Calculations on Ru₂SnSeS₂ (Pc) with DFT (PBE) yield an a-axis lattice constant of 6.223 Å, a b lattice parameter of 6.094 Å, a unit-cell parameter c of 6.205 Å, a calculated density of 7.072 g/cc, a mean distance to the closest neighbouring atom of 2.385 Å and an angle β between the conventional lattice vectors a and c of 112.2 deg.
Calculations on SrCeH₆ (R3̄m) with DFT (PBEsol) yield an a-axis lattice constant of 3.766 Å, a unit-cell parameter c of 19.40 Å, a calculated density of 4.887 g/cc, a mean distance to the closest neighbouring atom of 2.120 Å, a shortest center-to-vertex distance in the Ce coordination polyhedron of 2.242 Å and a longest Ce–X distance (X = first-shell neighbor) of 2.466 Å.
Calculations on MgCdZn₂O₄ (Amm2) (uniaxial strain ∥ [010]: +1.5%) with DFT (PBE) yield an a-axis lattice constant of 3.335 Å, a b lattice parameter of 8.114 Å, a unit-cell parameter c of 8.347 Å, a calculated density of 4.874 g/cc, a mean distance to the closest neighbouring atom of 2.016 Å and a shortest center-to-vertex distance in the Cd coordination polyhedron of 2.151 Å.
With DFT (PBE), we obtain for In₄As₂NSb (Pm) an a-axis lattice constant of 5.983 Å, a b lattice parameter of 4.212 Å, a unit-cell parameter c of 8.588 Å, a calculated density of 5.715 g/cc, a mean distance to the closest neighbouring atom of 2.464 Å and an angle β between the conventional lattice vectors a and c of 90.39 deg.
With rev-vdW-DF2, we obtain for ordered Ge₀.₅Sn₀.₅S (P4mm) an a-axis lattice constant of 4.755 Å, a unit-cell parameter c of 4.116 Å, a calculated density of 4.559 g/cc, a mean distance to the closest neighbouring atom of 2.615 Å, a shortest center-to-vertex distance in the S coordination polyhedron of 2.577 Å and a longest S–X distance (X = first-shell neighbor) of 2.730 Å.
With DFT (PBE), we obtain for FeCo9 (P-6m2) an a-axis lattice constant of 2.490 Å, a unit-cell parameter c of 20.29 Å, a calculated density of 8.939 g/cc, a mean distance to the closest neighbouring atom of 2.470 Å, a shortest center-to-vertex distance in the Co coordination polyhedron of 2.464 Å and a longest Co–X distance (X = first-shell neighbor) of 2.548 Å.
With DFT (PBEsol), we obtain for Nb₃MoO₈ (C222) (uniaxial strain ∥ [001]: +0.75%) an a-axis lattice constant of 5.626 Å, a b lattice parameter of 8.569 Å, a unit-cell parameter c of 5.707 Å, a calculated density of 6.068 g/cc, a mean distance to the closest neighbouring atom of 1.984 Å and a shortest center-to-vertex distance in the O coordination polyhedron of 1.944 Å.
Calculations on Pb2LaNbO6 (Pmm2) (-1% uniaxial strain along [001]) with DFT (PBEsol) yield an a-axis lattice constant of 3.967 Å, a b lattice parameter of 7.964 Å, a unit-cell parameter c of 5.399 Å, a calculated density of 7.226 g/cc, a mean distance to the closest neighbouring atom of 2.078 Å and a shortest center-to-vertex distance in the Pb coordination polyhedron of 2.299 Å.